First-principles data

Cd2Zn2Te3Se (C2) by r2SCAN+rVV10 → formation enthalpy -0.6 eV/atom
calcium platinum oxide CaPt3O6 (Cmmm) by HSE06 → formation enthalpy -1.1 eV/atom
CaRhZn2 intermetallic (Pnma) by r2SCAN → formation enthalpy -0.5 eV/atom
scandium iridium oxide ScIrO4 (P2/c) by r2SCAN → formation enthalpy -2.0 eV/atom